1. Zr7W2Ge2C8 in P63/mmc: r²SCAN ρ_calc 8.08 g/cc, energy above the lowest-energy combination of other phases 73 meV per atom, DOS at E_F 0.20 per eV per atom
2. Sc5Co4Ni4Si2 in I41/a, No. 88: r²SCAN ρ_calc 6.09 g/cc, energy above the lowest-energy combination of other phases 47 meV per atom, cohesive energy 5.01 eV atom⁻¹, DOS at E_F 0.63 per eV per atom
3. Zr4BN in Imma, No. 74: PBEsol ρ_calc 6.31 g/cc, energy above the lowest-energy combination of other phases 80 meV per atom, DOS at E_F 0.34 per eV per atom
4. Ca6Sc4Mg19 in F-43m, No. 216: r²SCAN ρ_calc 1.84 g/cc, energy above the lowest-energy combination of other phases 82 meV per atom, cohesive energy 2.12 eV atom⁻¹, DOS at E_F 0.66 per eV per atom
5. Y2Os3Ir in R-3m, No. 166: r²SCAN ρ_calc 14.53 g/cc, energy above the lowest-energy combination of other phases 31 meV per atom, cohesive energy 7.07 eV atom⁻¹, DOS at E_F 0.77 per eV per atom
6. Re6C3N in P-6m2, No. 187: r²SCAN ρ_calc 17.40 g/cc, energy above the lowest-energy combination of other phases 56 meV per atom, cohesive energy 7.31 eV atom⁻¹, DOS at E_F 0.31 per eV per atom
7. Sc6Co8Ni8Si7 in Fm-3m, No. 225: r²SCAN ρ_calc 6.35 g/cc, cohesive energy 5.19 eV atom⁻¹, DOS at E_F 0.767 per eV per atom
8. TbFeSi2 in P21/m, No. 11: r²SCAN ρ_calc 6.88 g/cc, energy above the lowest-energy combination of other phases -15 meV per atom, DOS at E_F 0.36 per eV per atom
9. TlBa7V16O40(SeO3)8 in Pm, No. 6: r²SCAN ρ_calc 4.44 g/cc, energy above the lowest-energy combination of other phases 13 meV per atom, cohesive energy 5.31 eV atom⁻¹
10. Mg2TaBO6 in Pnma, No. 62: r²SCAN ρ_calc 5.63 g/cc, energy above the lowest-energy combination of other phases 2 meV per atom, cohesive energy 6.46 eV atom⁻¹
11. ThNbB4 in Cmmm: r²SCAN ρ_calc 8.63 g/cc, energy above the lowest-energy combination of other phases 33 meV per atom, cohesive energy 6.85 eV atom⁻¹, DOS at E_F 0.26 per eV per atom
12. Ba5Pt2Ga2O5 in I4/mmm, No. 139: r²SCAN ρ_calc 7.59 g/cc, energy above the lowest-energy combination of other phases 20 meV per atom, cohesive energy 5.11 eV atom⁻¹, DOS at E_F 0.12 per eV per atom